Ba2Pt6SnAs (space group C2/m) by r²SCAN → Ba 5d contribution to N(E_F) in states per eV per Ba atom 0.17, Pt 5d contribution to N(E_F) in states per eV per Pt atom 0.24, Sn 5s contribution to N(E_F) in states per eV per Sn atom 0.021, Sn 5p contribution to N(E_F) in states per eV per Sn atom 0.35, As 4s contribution to N(E_F) in states per eV per As atom 0.045, As 4p contribution to N(E_F) in states per eV per As atom 0.34
CaNiSiN (space group No. 129) by r²SCAN → volume-normalized absorption cross section of a small nanosphere in water (400–700 nm) 19 μm²/μm³, volume-normalized absorption cross section of a small nanosphere in water (700–1350 nm) 9.6 μm²/μm³
Sr₂NiNbO₆ (strontium nickel niobium oxide) (space group No. 87) by HSE → calculated band gap E_g 0.83 eV
OF₂ (space group No. 62) by r²SCAN+rVV10 → electron effective mass m_n* (density of states) 3.9 m₀, effective DOS N_c (T = 300 K) 1.9e+20 cm⁻³, energy offset of the second conduction band from the first 0.00 eV, m_h 5.8 m₀, valence-band density-of-states effective mass 6.9 m₀, N_V (300 K) 4.5e+20 cm⁻³